DFT results

## InGa2Al3P6 [Pm], biaxial ε_∥ = +0.5%, (010) plane
DFT (PBEsol) results
directional harmonic mean hole mass ⟨1/m_h*⟩⁻¹: 0.309 m0
ΔE vs. the undeformed cell: 0.508 meV atom⁻¹
mean biaxial stress (tension positive): 0.835 GPa